[r²SCAN] Hf3PdN (Cmcm): N(EF) with SOC = 0.44 per eV per atom